1. triclinic Cd4Ag5Li (02-1) (P-1): the study of adsorption in HSE06+D4 (starting from r2SCAN's structures) CO adsorption energy (HSE06+D4) -0.50 eV
2. Ba24AgMo7O48 (P-1): r²SCAN density ρ 6.20 g/cm^3, energy relative to competing phases 22 meV atom⁻¹, cohesive energy E_c 5.52 eV per atom, density of states at the Fermi level 0.24 per eV per atom
3. tetragonal ordered In0.5Al0.5Te (I4/mcm): r2SCAN+rVV10 density ρ 5.44 g/cm^3, energy relative to competing phases -10 meV atom⁻¹, cohesive energy E_c 3.30 eV per atom
4. hexagonal niobium disilicide (11-21): r²SCAN E_surf 2.0 J m-2
5. Ga5Sb3Te3 (Pmm2): r2SCAN+rVV10 average volume per atom 30 Å^3/atom
6. cubic ScNd63 (Fm-3m): r²SCAN formation energy 0.0 eV per atom
7. cubic Ta6Ca4O19 (I23): r2SCANh calculated direct band gap 4.16 eV, bandgap calculated with spin–orbit coupling (SOC) 4.17 eV, density ρ 6.51 g/cm^3, energy relative to competing phases 118 meV atom⁻¹
8. trigonal MoW2V3 (P-3m1): r²SCAN formation energy -0.1 eV per atom